formula	case	theory	remark	ΔBE(Hf 4f7/2) vs. the substrate peak [eV]
bare, unpassivated (-111) surface of the monoclinic polymorph of HfO2	surface Hf atom (bonded to 6 O and H, and to C of the adsorbate; 1.5 Å below the adsorbate-free surface's top heavy atom) beside intact adsorbed ZrCp(NMe2)3, surface coverage 0.76 nm⁻²	HSE06 ΔSCF on r2SCAN+rVV10 geometries	its lab check passed, but had no case like this; less sure for a transition metal in a compound	0.06